Computed values

Formula  Symmetry  Case  Method  Result  lab value
WTeMoO₉  P3m1  -  CHGNet 0.3.0 (machine-learned potential)  volume 14.2 A^3/atom  -
Ba₂ZrTiO₆  P4/mmm  input geometry: Pmm2, No. 25  r²SCAN  computed minimum direct energy gap 2.784 eV  -
rock salt cadmium sulfide  Fm-3m  -  LDA  G_Hill 39.70 GPa; isotropic Young's modulus in the Voigt–Reuss–Hill (VRH) scheme 104.2 GPa; elastic stiffness constant C11 156.7 GPa; elastic stiffness constant C12 60.30 GPa; elastic stiffness constant C44 34.86 GPa; Hill-averaged Poisson ratio 0.312  CdS (P63mc): shear modulus 15 GPa; CdS (hexagonal, P63mc): Young's modulus 42 GPa (polycrystal, 293 K), Poisson's ratio 0.38 (293 K, polycrystal average from single-crystal data)
WMoS₄  -  two-dimensional crystal, biaxial strain ε∥ = +2%  r²SCAN  VBM depth below vacuum 5.86 eV  -
Ga5AlP6  P3m1  +1% uniaxial strain along [1-100]  PBE  average strain perpendicular to the loading direction -0.211 %  -
Ca₂LaCP  P4mm  ε_biax = +1.5% in the (001) plane, all other strains zero  PET-OMAD-S (machine-learned potential)  strain energy 4.179 meV atom⁻¹; mean biaxial stress (tension positive) 1.732 GPa  -
Ta₆CN₂  C2/m  -  PET-OMat-S (machine-learned potential)  lowest q = 0 optical phonon frequency ν_opt (minus sign if imaginary) 81.82 cm^-1  -
Sr2TiNbO6  P4/mmm  -  MACE-MPA-0 (machine-learned potential)  lowest q = 0 optical phonon frequency ν_opt (minus sign if imaginary) 72.74 cm^-1  -